DFT results

AlN(0001), with NH2 on three in four of the top Al atoms and NH3 on the rest, carrying the product of Ru(chd)(CO)3 → Ru(chd)(CO)2* + CO, reaction Ru(chd)(CO)2* + H2 → RuH(CO)2(chd·H)*, surface cell area 1.00 nm² by r2SCAN+rVV10 (remark: the polar slab has an unscreened field; the surface rearranged as it relaxed) → length of the new H-C bond in the product 1.16 Å, length of the new Ru-H bond in the product 1.66 Å
amorphous Ta2O5 with 4.7 OH per nm², carrying the product of Ru(PhEt)(Et-chd) → RuC8H12* + C8H10* (and then C8H10 leaves to the gas), reaction Ru(Et-chd)* + H2 → RuH(Et-chd·H)*, 1.27 nm² cell by r2SCAN+rVV10 (remark: one patch of a glass that a learned potential made; the path runs on past a lower product; the precursor's own reaction is doubtful; the slab has a lower form) → length of the new H-C bond in the product 1.27 Å, length of the new Ru-H bond in the product 1.66 Å
rutile SnO₂(110), hydroxylated (terminal OH: 4.7 nm⁻², bridging OH: 4.7 nm⁻²), reaction O-H* + Ru(dmbd)(CO)3 → O-Ru(CO)3(dmbd·H)* (Ru(dmbd)(CO)3 = tricarbonyl(2,3-dimethylbutadiene)ruthenium), surface cell area 1.29 nm² by r2SCAN+rVV10 (remark: other bonds change too; sensitive to the slab's thickness) → length of the new H-C bond in the product 1.08 Å, length of the new Ru-O bond in the product 2.21 Å
β-Si₃N₄(0001) surface terminated with 6.0 OH nm⁻² and 6.0 NH nm⁻², reaction O-H* + Mo(PhEt)2 → O-Mo(PhEt)(PhEt·H)* (Mo(PhEt)2 = bis(ethylbenzene)molybdenum), surface cell area 1.50 nm² by r2SCAN+rVV10 (remark: the slab has a lower form) → length of the new H-C bond in the product 1.09 Å, length of the new Mo-O bond in the product 2.28 Å
Si(100)-(2×1), with one H on each dimer atom, carrying the product of Ru(chd)(CO)3 → Ru(chd)(CO)2* + CO, reaction RuH(chd)(CO)2* + H2 → RuH2(CO)2(chd·H)*, surface cell area 1.18 nm² by r2SCAN+rVV10 (remark: other bonds change too) → length of the new H-C bond in the product 1.19 Å, length of the new Ru-H bond in the product 1.66 Å